ZnSc4S2 (space group P21/m), N_S defect, 1 in every 8 substituted by r²SCAN+D3(BJ)-ATM (remark: doubtful: it includes the strain energy of another functional's geometry) → substitution energy 0.37 eV